MACE-MPA-0 (machine-learned potential) run on Y4O4TeSe (Cmmm, #65) (remark: doubtful: the cell and its end members may not have kept one structure) finished: energy of mixing from Y2O2Te and Y2O2Se in the I4/mmm structure = 6.128 meV/atom